* In₂PSb (space group R3m): SevenNet-0 (machine-learned potential) B0 38 GPa
* Gd3Sc4InO12 (space group P3m1): B3LYP largest atomic spin magnetic moment 6.805 μB
* CoAl2O4 (space group Fd-3m), Au substituting for Co, 1 in 4: PBEsol unit-cell parameter a 8.198 angstrom, average nearest-neighbor distance at the 4-coordinate dopant site 2.137 angstrom, ΔV_atom/V_atom 3.251 %
* PtSTe (space group P3m1), (11-20) slab, 9.6 Å thick film: RPBE work function Φ 4.92 eV